Within r²SCAN+rVV10, the etch step (*Ge)(*GeH)2GeH + HF(g) → (*Ge)(*GeH)GeHF + *GeH2 (HF breaking the Ge-Ge chain bond) on Ge(110), with one H on each top Ge atom (1.36 nm² cell) is found to have a Ge-F distance at the transition state (a bond that the reaction forms) of 2.07 Å, a Ge-H distance at the transition state (a bond that the reaction forms) of 1.85 Å, a scissile F–H bond length in the transition structure of 1.09 angstrom, a TS bond distance of the Ge–Ge bond cleaved in the reaction of 3.20 angstrom and a lower bound on the imaginary frequency of the transition state of 409 1/cm. Within r²SCAN+rVV10, the etch step (*Ge)2(*SiF)GeF + HF(g) → (*Ge)(*SiF)GeF2 + *GeH (HF breaking the Ge-Ge back bond) on Si0.5Ge0.5(100)-(2×1) with one F per dimer atom (in-plane supercell area: 1.22 nm2) (remark: one random arrangement of the alloy) is found to have a germanium-fluorine distance in the transition-state geometry, for the bond that forms of 1.96 angstrom, a germanium-hydrogen distance in the transition-state geometry, for the bond that forms of 1.91 angstrom, a r(F-H) at the TS, bond broken of 1.10 angstrom, a Ge-Ge distance at the transition state, a bond that the reaction breaks of 3.09 angstrom and a lower bound on the imaginary frequency of the transition state of 451 1/cm. The etch step (*Si)GeHF2 + HF(g) + H2O(g) → *SiH + GeHF3(g) + H2O(g) (HF breaking the last Ge-Si back bond, with H2O as the proton's relay) on (111)-oriented silicon in which every top surface atom carries one H atom (lateral cell size: 1.15 nm²) was studied in r²SCAN+rVV10, where its Ge-F distance at the transition state (a bond that the reaction forms) equals 1.81 Å, its O-H distance at the transition state (a bond that the reaction forms) equals 0.98 Å, its Si-H distance at the transition state (a bond that the reaction forms) equals 1.82 Å, its scissile F–H bond length in the transition structure equals 3.25 angstrom, its scissile O–H bond length in the transition structure equals 1.32 angstrom and its scissile Ge–Si bond length in the transition structure equals 2.60 angstrom.